Simulation summary

A neutral vacancy on the Te sublattice (VTe) in HfTe₂ (P3̄m1, #164) (calculated in a cell of 27 atoms) was studied in DFT-PBE, where its DOS near E_F (about ±0.4 eV) equals 0.353 states/eV per atom.
Within DFT (r2SCAN), O at the N position (ON) (site 3 of 3) in Zr₆CN₅ (Cmmm, #65) (doped with 10% oxygen) is found to have a DOS near E_F (about ±0.4 eV) of 0.312 states/eV per atom.
Mg at the Zn position (MgZn) in ZnAl₂ (P3̄m1, #164) (-3% equibiaxial strain in (0001) ∥ cubic {111}, replacing 1 in every 9) was studied in DFT-PBE (remark: doubtful), where its DOS near E_F (about ±0.4 eV) equals 0.329 states/eV per atom.
Nb₂W₂Se₇Te (Cm, #8) was studied in PBE+D3(BJ) (remark: doubtful), where its DOS near E_F (about ±0.4 eV) equals 0.466 states/eV per atom.
HfWS₂Se₂ (P3m1, #156) was studied in rev-vdW-DF2, where its DOS near E_F (about ±0.4 eV) equals 0.178 states/eV per atom.
Within DFT (LDA), V₂InB₂ (Cmmm, #65) is found to have a DOS near E_F (about ±0.4 eV) of 0.797 states/eV per atom.
Within DFT (r2SCAN), As at the Si position (AsSi) (site 1 of 2) in 6R-CaSi₂ (on 1 of 16 sublattice sites) is found to have a DOS near E_F (about ±0.4 eV) of 0.185 states/eV per atom.
A neutral vacancy on the C sublattice (VC) (next to 6 Hf) in Hf₃WC₄ (R3̄m, #166) (calculated in a cell of 32 atoms) was studied in DFT-PBE, where its DOS near E_F (about ±0.4 eV) equals 0.258 states/eV per atom.
Within DFT-PBEsol, Si at the P position (SiP) in In₂PSb (R3m, #160) (doped with 14.3% silicon) is found to have a DOS near E_F (about ±0.4 eV) of 0.141 states/eV per atom.
Within DFT-PBEsol, Si at the Ge position (SiGe) in orthorhombic PdGe (on 1 of 16 sublattice sites) is found to have a DOS near E_F (about ±0.4 eV) of 0.281 states/eV per atom.
Pb at the Ti position (PbTi) (next to 6 C) in Ti₂CN (R3̄m, #166) (doped with 6.25% lead) was studied in DFT-PBEsol, where its DOS near E_F (about ±0.4 eV) equals 0.312 states/eV per atom.
Within DFT-PBEsol, a neutral Nb vacancy (site 3 of 4) in Ta3Nb4VN8 (Cm) (32-atom cell) is found to have a DOS near E_F (about ±0.4 eV) of 0.252 states/eV per atom.
CuZnO₂ (P3m1, #156) was studied in DFT-PBEsol, where its DOS near E_F (about ±0.4 eV) equals 0.634 states/eV per atom.
A neutral Ge vacancy in GeSi2C2Sn (P3m1) (24-atom cell) was studied in PBE+D3(BJ), where its DOS near E_F (about ±0.4 eV) equals 0.191 states/eV per atom.
Within DFT-PBE, Pd at the Ru position (PdRu) in RuNiSi₄ (P4/mmm, #123) (on 1 of 4 sublattice sites) is found to have a DOS near E_F (about ±0.4 eV) of 0.274 states/eV per atom.
Within DFT-PBE, W₂IrPt (Pmm2, #25) is found to have a DOS near E_F (about ±0.4 eV) of 0.561 states/eV per atom.
TaIrSi (Pnma) was studied in PW91, where its DOS near E_F (about ±0.4 eV) equals 0.320 states/eV per atom.
Within vdW-DF, TiTaAl2 (Amm2) is found to have a DOS near E_F (about ±0.4 eV) of 0.646 states/eV per atom.
Within PBE+D3(BJ), Ta₃NbS₇Se (P3m1, #156) (remark: doubtful) is found to have a DOS near E_F (about ±0.4 eV) of 0.649 states/eV per atom.
Pt at the Cu position (PtCu) in CuAu₇ (Fm3̄m, #225) (on 1 of 4 sublattice sites) was studied in DFT-PBE, where its DOS near E_F (about ±0.4 eV) equals 0.304 states/eV per atom.
Within PBE+D3(BJ), As at the Se position (AsSe) in NbWS₃Se (P3m1, #156) (doped with 25% arsenic) (remark: doubtful) is found to have a DOS near E_F (about ±0.4 eV) of 0.519 states/eV per atom.
Within DFT (r2SCAN), Heusler TiAlRu2 (Fm-3m) (remark: doubtful) is found to have a DOS near E_F (about ±0.4 eV) of 0.710 states/eV per atom.
Within DFT (r2SCAN), Ba₂HfTaO₆ (P4/mmm, #123) is found to have a DOS near E_F (about ±0.4 eV) of 0.193 states/eV per atom.
Within BLYP, Bi on the Ir site (site 1 of 2) in WIr3O8 (Immm) (1-in-6 replacement) is found to have a DOS near E_F (about ±0.4 eV) of 0.437 states/eV per atom.
A neutral vacancy on the Se sublattice (VSe) in NbWSe₂Te₂ (P6̄m2, #187) (calculated in a cell of 24 atoms) was studied in DFT (LDA) (remark: doubtful), where its DOS near E_F (about ±0.4 eV) equals 0.310 states/eV per atom.
Within DFT-PBE, Hf at the Ta position (HfTa) (site 1 of 2) in Ta₃Nb₂C₅ (R3̄m, #166) (doped with 16.7% hafnium) is found to have a DOS near E_F (about ±0.4 eV) of 0.327 states/eV per atom.
Within DFT-PBE, VMo₂NbO₈ (Pmmm, #47) (remark: doubtful) is found to have a DOS near E_F (about ±0.4 eV) of 0.602 states/eV per atom.
Within DFT-PBE, Fe at the Ni position (FeNi) in NiCu₃ (Fm3̄m, #225) (on 1 of 8 sublattice sites) is found to have a DOS near E_F (about ±0.4 eV) of 0.574 states/eV per atom, a spin polarization near E_F of -11.24 %, a cell spin magnetic moment of 2.283 μB and a max. atomic spin moment m_s of 2.726 μB.
Within AM05, a neutral Al vacancy in MoAlB MAB phase (Cmcm) (30-atom cell) is found to have a DOS near E_F (about ±0.4 eV) of 0.247 states/eV per atom.
AgAu4CuSn6 (R3) was studied in RPBE, where its DOS near E_F (about ±0.4 eV) equals 0.359 states/eV per atom.
Within DFT-PBE, LaB2C2 (P4/mbm) (remark: doubtful) is found to have a DOS near E_F (about ±0.4 eV) of 0.198 states/eV per atom.
As at the S position (AsS) in TiS₂ (P3̄m1, #164) (on 1 of 18 sublattice sites) was studied in GFN1-xTB (tight binding) (remark: doubtful: it relaxed to a cell whose proportions differ from the given one's by over 8%), where its DOS near E_F (about ±0.4 eV) equals 0.733 states/eV per atom.